- Co substituting for Al at the Σ7 (321)[-111] symmetric tilt grain boundary in CsCl-type NiAl, 3.26 solute atoms per nm²: DFT-LDA Co solute magnetic moment 0.94 μ_B